DFT-PBEsol predicts that F6KPt (space group R-3m, rhombohedral) has a D(E) averaged from about 0.4 eV below to about 0.4 eV above EF of 0.918 states/eV per atom.